{"formula": "bilayer of GaSe-type Ga2SSe (Se-Ga-Ga-S from the bottom) on GaSe-type Ga2SSe (S-Ga-Ga-Se from the bottom) midway between AbbA BaaB and AbbA CbbC stacking", "case": "sites lettered from the bottom, anions in capitals", "xc": "r²SCAN+rVV10", "remark": "not checked against measurements", "energy relative to AbbA BaaB stacking [meV per unit cell]": 14.31, "interlayer distance between facing atomic planes [Å]": 3.438}